{"compound": "α-B", "system": "-0.75% strain applied along the [1-100] axis", "method": "GGA-PBEsol", "remark": "without LO-TO splitting", "ω_max(Γ) [cm-1]": 1189}
{"compound": "NaV2O5", "space_group": "Pmmn", "method": "GGA-PBEsol", "formation enthalpy [eV atom⁻¹]": -2.41}
{"compound": "tetragonal CuSe3", "space_group": "P4/mmm", "method": "PBE+D4", "remark": "doubtful", "average DOS within approximately ±0.2 eV of the Fermi level [states/eV per atom]": 0.377, "average Fermi velocity [10⁵ m/s]": 11.31}
{"compound": "trigonal ordered ZnS0.75Se0.25", "space_group": "P3m1", "method": "PET-MAD-S 1.6 (machine-learned potential)", "compression modulus [GPa]": 71}